crystal, space group, case, method, lowest optical-branch frequency at the BZ center (negative for an imaginary mode) [cm⁻¹]
Zr3In, Pm-3n, -, PET-OMAD-S (machine-learned potential), 81.13
NaAg2Cl3, I4/mmm, -, PET-OMat-S (machine-learned potential), 32.43
In₅PAs₄, I4̄m2, +1.2% biaxial strain parallel to (001), DFT-PBEsol, 43.16
Zn₄LaCd, P4/mmm, -, PET-OMAD-S (machine-learned potential), 58.78